Calculated properties

V_O–S complex near the a-HfO2/a-SiO2 interface, 1.2 Å into the amorphous HfO2 from interface 1 by TASK (remark: one site in one model; a metastable level in HSE06; the passivant doesn't stay bonded at the defect; the defect moves or rebonds away from this site; includes a wider rearrangement of the stack; an unsure charge correction; the same calculation in HSE06 missed its lab check) => E(+6/+5) − EV, with EV of amorphous HfO2 1.85 eV